Computed values

Q: What does HISS give for In substituting for Sn in SnGe4 (C2/m) (1 in 6)?
A: The DOS within ~0.4 eV of EF is 0.061 states/eV per atom.

Task: estimate the HISS result for a neutral Sn self-interstitial in Sn4Ni2Pt (R-3m, rhombohedral) (28-atom supercell).
Answer: DOS within ~0.4 eV of EF 0.265 states/eV per atom

Task: estimate the HISS result for substitutional I on the S site (site 3 of 6) in SnTaHfS6 (P3m1, trigonal) (site fraction 1/24).
Answer: DOS within ~0.4 eV of EF 0.265 states/eV per atom

Task: estimate the MS2 result for PtK2H4 (100) (P4_2/mnm, tetragonal) (13.9 Å thin film).
Answer: ionization energy 4.67 eV

Q: What does DFT-r2SCAN give for Ga4Cu2AuAg3 (Amm2, orthorhombic)?
A: The crystallographic density Dx is 9.703 g/cc, the mean nearest-neighbour distance is 2.589 Å, the lattice parameter a is 4.887 Å, the unit-cell parameter b is 4.785 Å, the lattice parameter c is 13.56 Å and the Ag–neighbour distance averaged over the 10 closest atoms is 2.800 Å.

Task: estimate the DD-r2SCANH result for MoKCs2Br6 (Fm-3m, cubic).
Answer: magnetic moment per atom 0.30 Bohr magnetons per atom

Q: What does DFT-r2SCAN give for the (0001) surface of VRu3 (P63/mmc) (4.2 Å film)?
A: The γ_surf is 2.35 J/m^2.

Task: estimate the r2SCAN+rVV10 result for Ni3PtFe3 (100) (I4mm, tetragonal) (6.4 Å thin film) (remark: doubtful: the cell's symmetry or starting geometry may have kept it from a lower structure).
Answer: work function Φ 4.39 eV

Q: What does DFT-r2SCAN give for a neutral Ga-site vacancy (next to 1 As and 3 P) in Ga4P3As (P222_1, orthorhombic) (32-atom supercell)?
A: The avg. 1NN radial relaxation around the defect (+ outward, − inward) is -0.064 Å and the largest displacement of a host atom is 0.185 Å.

Q: What does MACE-MPA-0 (machine-learned potential) give for a neutral In self-interstitial in Al3GaIn2P6 (Pm, monoclinic) (supercell size: 24 atoms, reference: pure elements)?
A: The defect formation energy is 2.98 eV.

Task: estimate the DFT-PBEsol result for a neutral B-site vacancy (10-fold site) in Co4B3 (C2/c, monoclinic) (42-atom supercell).
Answer: DOS within ~0.4 eV of EF 1.040 states/eV per atom, spin polarization near the Fermi level -31.21 %, total magnetization of the cell 9.624 μB and maximum site-projected spin moment 0.902 μB

Q: What does DFT-PBEsol give for a neutral F interstitial defect in CrKCs2Br6 (Fm-3m, cubic) (30-atom supercell)?
A: The total magnetization of the cell is 8 μB and the maximum site-projected spin moment is 2.848 μB.